First-principles data

C$_2$H$_9$BKN (space group P2$_1$/c) was studied in r2SCAN+rVV10, where its enthalpy of formation equals -0.29 eV per atom.

Within r²SCAN, ErMnGe (space group Pnma) is found to have an enthalpy of formation of -0.71 eV per atom.

Sr$_2$Ti$_2$O$_5$ (space group C2/m) was studied in r2SCAN+U, where its enthalpy of formation equals -3.16 eV per atom.

monoclinic C6H10EuN3O11P2 (space group C2/c, No. 15) was studied in r2SCAN+rVV10, where its enthalpy of formation equals -1.00 eV per atom.